Simulation summary

compound & space group & case & method & remark & IP [eV] \\
\hline
Li3Sb(OH)6Cl2 & R-3m & (0001) surface & r²SCAN+rVV10 & - & 6.07 \\
(112)-oriented SnCa$_2$S$_4$ surface & Pnma, no. 62 & - & DFT-r2SCAN & - & 5.68 \\
(110)-oriented Ag$_2$S surface & Pn-3m, no. 224 & - & DFT-r2SCAN & - & 5.73 \\
(11-20)-oriented Al$_3$Si$_2$C$_2$N$_3$ surface & R3m, no. 160 & - & DFT-r2SCAN & - & 4.75 \\
(0001)-oriented ReTiCsN$_4$ surface & R-3m, no. 166 & - & r²SCAN+rVV10 & - & 3.43 \\
TlPa3O8 & R-3m & (0001) surface & r²SCAN+rVV10 & - & 6.03 \\
Na5In2Ga3O10 & C2/m & (151) surface & DFT-r2SCAN & - & 5.23 \\
(0001)-oriented V$_2$SnI$_6$ surface & P-31m, no. 162 & - & r²SCAN+rVV10 & - & 4.62 \\
Lu2Bi2Hf3O12 & P-1 & (10-2) surface & DFT-r2SCAN & - & 5.86 \\
(100)-oriented TaMgLaSrO$_6$ surface & P2$_1$, no. 4 & - & DFT-r2SCAN & - & 6.43 \\
(100)-oriented Ti$_5$Cu$_2$O$_{12}$ surface & P2/c, no. 13 & - & r²SCAN+U+rVV10 & - & 6.33 \\
(10-10)-oriented BeRb$_2$SiO$_4$ surface & P6$_3$mc, no. 186 & - & DFT-r2SCAN & - & 3.41 \\
(100)-oriented TiAlCsO$_4$ surface & Pna2$_1$, no. 33 & - & DFT-r2SCAN & - & 5.64 \\
(001)-oriented ReLiO$_2$F$_4$ surface & P-42$_1$m, no. 113 & - & r²SCAN+rVV10 & - & 9.44 \\
(100)-oriented MoScBaNaO$_6$ surface & F-43m, no. 216 & - & DFT-r2SCAN & - & 4.63 \\
(110)-oriented TlSe-type InTe surface & - & - & DFT-r2SCAN & - & 4.37 \\
(100)-oriented Ti$_5$In$_2$O$_{11}$ surface & P-1, no. 2 & - & r²SCAN+U+rVV10 & - & 5.55 \\
(110)-oriented HfInCuS$_4$ surface & P4$_1$22, no. 91 & - & r²SCAN+rVV10 & - & 5.58 \\
(001)-oriented InScAgLiO$_4$ surface & P2$_1$/m, no. 11 & - & DFT-r2SCAN & - & 3.78 \\
(100)-oriented Ta$_2$Hf$_2$O$_9$ surface & Ima2, no. 46 & - & DFT-r2SCAN & - & 9.50 \\
rorisite (CaClF) & P4/nmm, no. 129 & (001) slab & DFT-r2SCAN & - & 8.40 \\
(001)-oriented LuBa$_2$HO$_3$ surface & P4/nmm, no. 129 & - & r²SCAN+rVV10 & - & 4.04 \\
ThRuTe & F-43m & (110) surface & DFT-r2SCAN & - & 3.35 \\
(11-20)-oriented GaSCl surface & R3m, no. 160 & - & r²SCAN+rVV10 & - & 7.12 \\
Na2ThP2 & P-3m1 & (0001) surface & DFT-r2SCAN & - & 2.53 \\
Mg3Se2S & P-3m1 & (01-12) surface & r²SCAN+rVV10 & - & 5.37 \\
(0001)-oriented ZnBi$_2$F$_{12}$ surface & R-3, no. 148 & - & r²SCAN+rVV10 & - & 10.86 \\
(0001)-oriented Bi$_2$Ca$_4$O$_9$ surface & P-3c1, no. 165 & - & DFT-r2SCAN & - & 4.47 \\
(110)-oriented Pa$_2$Ba$_2$O$_7$ surface & Fd-3m, no. 227 & - & r²SCAN+rVV10 & - & 3.80 \\
(11-20)-oriented ReHfCsN$_4$ surface & P6$_3$, no. 173 & - & r²SCAN+rVV10 & - & 4.62 \\
(110)-oriented W$_2$HoTlO$_8$ surface & C2/c, no. 15 & - & DFT-r2SCAN & 4f levels left out & 6.60 \\
(001)-oriented CaSi$_2$S$_5$ surface & Cmce, no. 64 & - & DFT-r2SCAN & - & 6.61 \\